{"compound": "atomic I adsorbed on Rh(111) precovered with 6.0 I per nm²", "system": "1.01 nm² cell", "method": "r2SCAN+rVV10//rev-vdW-DF2", "remark": "the same calculation in rev-vdW-DF2 missed its lab check on clean surfaces; the slab's lower magnetic state isn't used", "adsorption energy (negative values indicate binding) [eV]": -2.40, "adsorption energy difference from the bare surface (positive if weaker) [eV]": 1.22}
{"compound": "FeH(CO)4(g) dissociating to FeH(CO)3(g) and CO(g)", "method": "B2GP-PLYP-D3(BJ)//ωB97X-D3(BJ)", "remark": "not checked against measurements", "energy required to break the bond at T = 0 K [eV]": 1.99}
{"compound": "TaAl3 (tantalum trialuminide)", "space_group": "I4/mmm", "system": "slip by 1/2[11-1] on (112), interplanar spacing 2.29 Å at the slip plane", "method": "r²SCAN", "remark": "not checked against measurements", "γ_usf with in-plane atomic positions held fixed and relaxation along the plane normal [mJ/m²]": 1923, "fraction of the full slip at which the generalized stacking fault energy peaks, relaxed only along the normal": 0.69, "τ_max (relaxed only along the normal) [GPa]": 19.65}
{"compound": "WC-type tantalum nitride", "system": "Ga at the Ta position (GaTa)", "method": "GGA-PBEsol", "remark": "not checked against measurements", "hydrostatic strain-induced shift in formation energy at ΔV/V = -1.5% [meV]": 5, "hydrostatic strain-induced shift in formation energy at ΔV/V = +1.5% [meV]": -16, "formation energy shift under -2% in-plane biaxial strain on (001) [meV]": -118, "formation energy shift under +2% in-plane biaxial strain on (001) [meV]": 6, "ΔEf at -1% strain under uniaxial stress along [100] [meV]": -8, "ΔEf at +1% strain under uniaxial stress along [100] [meV]": 16}
{"compound": "amorphous In-Ga mixed oxide with a molar In-to-Ga ratio of 1:1", "system": "O atom (bonded to 2 In and 1 Ga; 3.68 Å from the defect) at interstitial H (charge +1; as a hydroxyl; nearest metals Ga at 2.4 Å, In at 2.7 Å, Ga at 2.8 Å, In at 2.9 Å and In at 3.1 Å)", "method": "r²SCAN", "remark": "not checked against measurements; a learned potential made the glass; includes a lasting rearrangement of the glass; without the cell's charged background, about 0.2 eV higher per unit of positive charge; with the core hole its sign may differ", "O 1s XPS binding energy shift (initial-state approximation) referenced to the mean of all O sites in the defect-free film [eV]": -0.51, "initial-state O 1s core-level binding energy shift relative to the same atom in the defect-free structure [eV]": -0.10}
{"compound": "vapor-phase conversion of WF6 to W(N(CH3)2)F5 by protonolysis with HN(CH3)2 (byproduct HF)", "method": "transition-state theory with Eckart tunneling on CCSD(T)//ωB97X-D3(BJ)", "remark": "the same calculation in ωB97M-V missed its lab check on rates; its basis overbinds saddles with such heavy atoms, so the barrier is probably too low", "log10 rate constant (cm3 molecule-1 s-1, 100 °C, high-P limit)": -25.0, "log10 rate constant (cm3 molecule-1 s-1, 200 °C, high-P limit)": -22.8, "log10 rate constant (cm3 molecule-1 s-1, 300 °C, high-P limit)": -21.3, "log10 rate constant (cm3 molecule-1 s-1, 400 °C, high-P limit)": -20.2}
{"compound": "clean Mo(110)", "system": "ordered monolayer of the phosphonic acid C10H6F17O3P (R-PO(OH)2 → RPO3* + H2, R = 1H,1H,2H,2H-perfluorodecyl), 1-molecule cell, 2.86 molecules/nm²", "method": "rev-vdW-DF2", "n(gauche) for the tail bonds [per cell]": 0, "average number of bonds formed with the substrate [per molecule]": 5, "mean bond length between adsorbate O and surface Mo [Å]": 2.25}
{"compound": "an isolated pair of neutral He and Xe atoms", "system": "lowest electronic state found, classical scattering by the repulsive part of the potential, Xe striking He at rest, by laboratory energy", "method": "scalar-relativistic r2SCAN", "remark": "this method missed its lab check on noble gases' repulsion below 80 eV", "elastic stopping cross section at 3380 eV [eV Å²]": 398, "elastic stopping cross section at 10141 eV [eV Å²]": 582, "elastic stopping cross section at 33802 eV [eV Å²]": 753, "elastic stopping cross section at 101406 eV [eV Å²]": 837}
{"compound": "the aqueous conversion of [Ru(C5H10NO2S)(H2O)3]²⁺ (octahedral, doublet, ligand bound by 1 amine N, 1 carboxyl O and 1 thioether S) to [Ru(C5H11NO2S)(OH)(H2O)3]²⁺ (octahedral, doublet, ligand bound by 1 amine N and 1 thioether S, protonated at carboxyl O)", "system": "balanced by liquid water; ligand, in any protonation state: L-methioninate", "method": "LC-ωPBE-D3(BJ)/SMD//B3LYP-D4 with no outer waters", "remark": "not checked against measurements", "Gibbs energy change under standard-state conditions at 25 °C [kJ/mol]": 36.2}
{"compound": "hydroxylated anatase TiO2(001), with 4.7 terminal OH per nm²", "system": "reaction O-H* + MoO2Cl2 → O-MoO2Cl* + HCl (first ligand exchange), 1.28 nm² cell", "method": "transition-state theory on r2SCAN+rVV10", "remark": "this method missed its lab check on barriers; the products lie above the transition state", "log10 of the reaction rate per free site in s⁻¹ from the gas at 1 Torr and 100 °C": 4.2, "log10 of the reaction rate per free site in s⁻¹ from the gas at 1 Torr and 200 °C": 3.2, "log10 of the reaction rate per free site in s⁻¹ from the gas at 1 Torr and 300 °C": 2.5, "log10 of the reaction rate per free site in s⁻¹ from the gas at 1 Torr and 400 °C": 2.1}
{"compound": "AlPt", "space_group": "P213", "system": "Pt self-interstitial (Pt(i))", "method": "r²SCAN", "relaxation volume in a 216-site supercell [Å^3]": 27.6, "separation between the defect atom and its nearest Al neighbour [Å]": 2.26, "net atomic charge of the Pt defect atom from Bader analysis [e]": -1.82}
{"compound": "the aqueous cleavage of the Si-Ge bond of SiH2(OH)-Ge(GeH3)3 (a cluster model of SiGe) by HF2⁻", "system": "3 further explicit waters, etchant at 1 mol/L, associative path", "method": "ωB97M-V/SMD//B3LYP-D4", "remark": "this method missed its lab check; in ωB97M-V/SMD it lies below a neighboring minimum, so is no barrier from that side; the vibrations don't confirm a saddle", "Gibbs free energy of TS2 (Si–Ge bond cleavage) relative to the separated reactants at 25 °C [kJ/mol]": 30.2}
{"compound": "fcc iridium", "space_group": "Fm-3m", "system": "Ge-vacancy complex (GeIr–VIr), lowest-energy state along the hop path", "method": "GGA-PBEsol", "remark": "this method missed its lab check", "lowest principal value of the force dipole tensor (positive when it dilates the crystal) [eV]": -12.1, "second-largest principal component of the elastic dipole tensor (positive if the defect expands the lattice) [eV]": -10.8, "maximum eigenvalue of the elastic dipole tensor Pij (positive = expansive) [eV]": -10.5}
{"compound": "initially bare InP(110), after adsorbing 10.9 Cl per nm²", "system": "removal of one surface atom as PCl3(g), 1.47 nm² cell", "method": "rev-vdW-DF2//r2SCAN+rVV10", "remark": "not checked against measurements; a rebuilt layer, which a real surface needn't reach; an upper bound", "removal energy at the easiest site found, with any ligands taken from the surface [eV]": 2.20}
{"compound": "H scission step AlH2(N(CH3)2)* → AlH(N(CH3)2)* + H* on the Al/Ir termination of IrAl(110)", "method": "harmonic transition-state theory on rev-vdW-DF2", "remark": "this method missed its lab check on barriers; a bond is so stretched that an adsorbate may be little more than its pieces", "log10 of the forward rate constant in s⁻¹ at 200 °C": 12.4, "log10 of the forward rate constant in s⁻¹ at 300 °C": 12.6, "log10 of the forward rate constant in s⁻¹ at 400 °C": 12.8, "base-10 logarithm of the per-site reverse rate constant in s⁻¹ at 300 °C and unit coverages": 10.0}
{"compound": "CoSi", "space_group": "P213", "system": "free-standing 0.78 nm diameter [100] nanowire, 20 atoms per repeat, as Co10Si10", "method": "PBEsol on rescaled r2SCAN geometries", "remark": "this method missed its lab check on elements' work functions", "WF [eV]": 4.66}